Sr2Ag2In (P4/mbm), (100) surface, 8.1 Å film / HISS / WF 2.52 eV
Ca5ZnO6 (C2/m), Na substituting for Ca (site 3 of 3), 1 in 20 / r2SCAN+D4 / theoretical width of the largest electronic gap close to EF 4.222 eV / theoretical gap between the highest occupied and lowest unoccupied levels 0.000 eV
Co2MnNi9Pd3 (No. 8) / PET-OMat-S (machine-learned potential) / incompressibility 184 GPa
HgS2Zn (No. 8) / MACE-MPA-0 (machine-learned potential) / GH 21.84 GPa / VRH Young's modulus 58.24 GPa / Poisson's ratio νH in the Hill approximation 0.333 / polycrystalline longitudinal sound velocity 3.858 km/s / polycrystalline transverse sound velocity 1.929 km/s / θD from elastic constants 225.4 K
Ir2SSb2Se (No. 4) / DFT (PBEsol) / average electron effective mass 0.74 m_e
B11 TiAg (P4/nmm), (101) surface, 8.1 Å film / r2SCAN+SOC / WF 4.14 eV
AuPtTi (No. 107), (110) slab, 4.7 Å thick / TASK / WF 4.16 eV
Ru2ScZr (No. 225) / DFT (PBEsol) (remark: doubtful: the average over energy may be far from the value at the Fermi level itself, and can even change the other way) / electronic density of states near the Fermi level (within about 0.4 eV) 0.501 states/eV per atom
La2NiO6Zn (No. 148), (11-20) slab, 5.5 Å thick / DFT (PBEsol) / CBM depth below vacuum 5.75 eV
MnBiS2Br (C2/m), In substituting for Mn (next to 4 Br and 2 S), 1 in 6 / r2SCAN+rVV10 (remark: not the ground state) / total spin magnetic moment of the cell 24 μ_B / highest spin moment of any atom 4.528 μ_B
Mn2Ag2AlS6 (C2/m) / DFT (LDA) / total magnetic moment per atom 0.45 Bohr magnetons per atom
BiCsNa2 (No. 166) / hybrid DFT (HSE06) / theoretical width of the largest electronic gap close to EF 0.350 eV / theoretical gap between the highest occupied and lowest unoccupied levels 0.350 eV
chalcopyrite-type zinc silicon diphosphide, rhodium on the silicon site (RhSi), 1/8 substitution / AM05 (remark: doubtful: the moment doesn't fit the electron count, so bands are partly filled on this k-mesh) / total spin magnetic moment of the cell 0.767 μ_B / highest spin moment of any atom 0.272 μ_B
tin sesquiselenide (No. 166), 2D sheet, N = 2 layers / HISS / WF 5.19 eV
cupric sulfate, neutral missing copper atom (VCu) in a sheet, supercell of 24 atoms / DFT (LDA) / CBM depth below vacuum 7.55 eV
H8HfSe4Zr3 (No. 160) / PET-OMAD-S (machine-learned potential) / V/N 11.8 Å³/atom
AsGa6N5 (No. 8), neutral missing nitrogen atom (VN) (site 4 of 5), 24-atom host supercell, chemical potentials taken from the elemental phases / MACE-MPA-0 (machine-learned potential) / E_f 2.43 eV
GaNbZn (No. 129), (100) slab, 9.2 Å thick / hybrid DFT (HSE06) (remark: doubtful: it includes the strain energy of another functional's geometry) / surface energy σ 2.07 J/m²
Au2InPd (No. 123), neutral missing indium atom (VIn), 32-atom host supercell, chemical potentials taken from the elemental phases / hybrid DFT (HSE06) (remark: doubtful: it includes the strain energy of another functional's geometry) / E_f 1.25 eV
Ag4RhSc5 (No. 123), (101) slab, 6.5 Å thick / DFT (r2SCAN) / nearest-neighbor distance averaged over all atoms 2.763 Å / height difference between the highest and lowest nuclei in the film 5.928 Å / shortest interatomic distance 2.490 Å
As2B4PSb (No. 25), neutral missing arsenic atom (VAs) (site 1 of 2), supercell of 32 atoms / hybrid DFT (HSE06) / theoretical width of the largest electronic gap close to EF 0.653 eV / theoretical gap between the highest occupied and lowest unoccupied levels 0.000 eV
AgCu2Y3 (No. 123), (110) slab, 4.9 Å thick / DFT (PBEsol) / surface energy σ 1.15 J/m²
AlFe6Ga (No. 123) / DFT (r2SCAN) / electronic density of states near the Fermi level (within about 0.4 eV) 0.450 states/eV per atom / near-EF spin polarization -45.12 % / highest spin moment of any atom 2.580 μ_B
GeNi2SiTi2 (No. 26), (010) slab, 14.0 Å thick / DFT (PBEsol) / WF 4.00 eV
Zr3Si2Ge (C2/c) / DFT (LDA) (remark: doubtful: it includes the strain energy of another functional's geometry) / formation energy from the elements -0.98 eV atom⁻¹
LaSb2Ti (No. 129), (101) slab, 11.9 Å thick / DFT (r2SCAN) / nearest-neighbor distance averaged over all atoms 2.927 Å / height difference between the highest and lowest nuclei in the film 11.06 Å / shortest interatomic distance 2.673 Å
Co7Rh (No. 187), aluminum on the cobalt site (AlCo) (site 1 of 3), 1/21 substitution / optB88-vdW / electronic density of states near the Fermi level (within about 0.4 eV) 1.175 states/eV per atom / near-EF spin polarization -26.37 % / total spin magnetic moment of the cell 31.49 μ_B / highest spin moment of any atom 1.610 μ_B
Co2Hf3Zr (No. 26), rhodium on the cobalt site (RhCo) (next to 5 Hf and 2 Zr), 1/8 substitution / DFT (PBEsol) / energy of substitution -0.74 eV
Al2As4In5N3 (No. 160) / DFT (r2SCAN) / electronic density of states near the Fermi level (within about 0.4 eV) 0.075 states/eV per atom
Ni2Y3Zn (No. 123) / DFT (PBEsol) / electronic density of states near the Fermi level (within about 0.2 eV) 0.729 states/eV per atom / GH 33.95 GPa / VRH Young's modulus 89.66 GPa / c11 126.5 GPa / c12 69.43 GPa / c13 60.55 GPa
PdRb2Se2 (No. 71) / DFT (PBEsol) / incompressibility 30 GPa
Ca2Ge4NbPt3 (No. 115), neutral antisite platinum on the germanium sublattice (PtGe) (site 2 of 3), supercell of 30 atoms / r2SCAN+SOC / electronic density of states near the Fermi level (within about 0.4 eV) 0.479 states/eV per atom